Calculated properties

## Rb2PrCl5 in Pnma
r²SCAN+rVV10 results
remark: without LO-TO splitting
top zone-centre optical mode: 248 cm-1

## MgHgTe$_2$ in Pmn2$_1$
r²SCAN+rVV10 results
remark: without LO-TO splitting
top zone-centre optical mode: 269 cm-1